We ran DFT-HSE06 on Be on B's site next to Mg on B's site in BN (F-43m) (charge -1, spin 1/2, about Cs symmetry, nucleus: Be with 4 N at 1.64 to 1.67 Å, part of the defect, 1.64 Å from the atom with the most spin) and found that its A_iso(⁹Be) is 5.08 MHz, its axial component b of the beryllium-9 hyperfine tensor (A∥ = A_iso + 2b) is -1.00 MHz, its quadrupole interaction constant eQV_zz/h for ⁹Be is 0.62 MHz, its nuclear quadrupole coupling asymmetry η is 0.12, its net spin within the atom's Voronoi cell is 0.002 electrons and its s-projected spin magnetization within the atom's PAW sphere is -0.004 electrons.

We ran DFT-HSE06 on a vacancy–Be defect pair (VN–BeGa) in α-GaN (charge +1, spin 1/2, about C3v symmetry, nucleus: Be with 3 N at 1.71 Å, part of the defect, 3.71 Å from the atom with the most spin) (remark: this charge is never the stable one) and found that its A_iso(⁹Be) is 0.29 MHz, its axial component b of the beryllium-9 hyperfine tensor (A∥ = A_iso + 2b) is -0.31 MHz, its quadrupole interaction constant eQV_zz/h for ⁹Be is 2.14 MHz, its nuclear quadrupole coupling asymmetry η is 0.00, its net spin within the atom's Voronoi cell is 0.034 electrons and its spin-up minus spin-down p occupation in the atom's PAW sphere is 0.001 electrons.